Y5Ga2Sn (Fmmm), neutral Ga vacancy, 32-atom cell by r2SCAN+D3(BJ)+SOC → DOS within ~0.4 eV of E_F 0.935 states/eV per atom